DFT (r2SCAN) gives a neutral Nb-on-Mo antisite in Ta6NbMo (Cmmm) (32-atom cell, from the pure elements) a ΔEf of 0.27 eV.
r2SCAN+D4 gives a neutral interstitial O atom in Ga7InP5As3 (No. 6) (32 atoms per supercell, pure elements as reference) a ΔEf of -1.15 eV.
vdW-DF3-opt2 gives the neutral Ga vacancy in Ga3La (No. 194) (24-atom supercell, Ga-rich conditions) (remark: doubtful: it includes the strain energy of another functional's geometry) a ΔEf of 1.41 eV.
hybrid DFT (HSE06) gives a neutral O interstitial in Cs4O5At (No. 79) (30 atoms per supercell, pure elements as reference) (remark: doubtful: it includes the strain energy of another functional's geometry) a ΔEf of 2.04 eV.
hybrid DFT (HSE06) predicts that a neutral Al-on-Y antisite in YAlN2 (P-4m2) (32-atom cell, from the pure elements) has a ΔEf of 0.00 eV.
hybrid DFT (HSE06) gives a neutral Sc vacancy in Sc2HfN3 (P-3m1) (24-atom cell, from the pure elements) (remark: doubtful: it includes the strain energy of another functional's geometry) a ΔEf of 4.89 eV.
DFT-PBEsol gives a neutral Ni-on-Al antisite defect (next to 6 Al, 6 Ni and 2 Rh) in Al6CuNi4Rh (No. 38) (24 atoms per supercell, pure elements as reference) a ΔEf of 1.25 eV.
revTPSS gives a neutral Te interstitial in Ge8SSe6Te (No. 1) (32 atoms per supercell, pure elements as reference) (remark: doubtful: it includes the strain energy of another functional's geometry) a ΔEf of 2.64 eV.
MS-PBEl gives a neutral interstitial He atom in ZnPdSrGe2 (No. 119) (25 atoms per supercell, pure elements as reference) (remark: doubtful: it includes the strain energy of another functional's geometry) a ΔEf of 1.81 eV.
mBEEF gives a neutral Pd vacancy in Y2PdGa (Fm-3m) (32-atom cell, from the pure elements) (remark: doubtful: it includes the strain energy of another functional's geometry) a ΔEf of 2.25 eV.
PET-OMat-S (machine-learned potential) predicts that a neutral Zn interstitial in Cr2ZnTe4 (No. 227) (28 atoms per supercell, pure elements as reference) has a ΔEf of 0.96 eV.
DFT-PBEsol predicts that a neutral Ga-on-As antisite defect (site 2 of 4) in Al2GaAs2Sb (No. 1) (48 atoms per supercell, pure elements as reference) (remark: doubtful) has a ΔEf of 2.13 eV.
DFT-PBEsol gives a neutral Ta vacancy in a sheet of Ta3CSe3 (28-atom cell, from the pure elements) a ΔEf of 4.21 eV.
BEEF-vdW predicts that the neutral In vacancy (10-fold site) in In2AgAu2 (No. 59) (30 atoms per supercell, pure elements as reference) (remark: doubtful: it includes the strain energy of another functional's geometry) has a ΔEf of 0.62 eV.
DFT-PBEsol predicts that a neutral Ir interstitial in La7Ir3 (P63mc) (40-atom cell, Ir-rich) has a ΔEf of -0.33 eV.
r2SCAN+SOC predicts that the neutral Ag vacancy in Cu3Ag (No. 123) (32-atom supercell, Cu-rich conditions) has a ΔEf of 1.09 eV.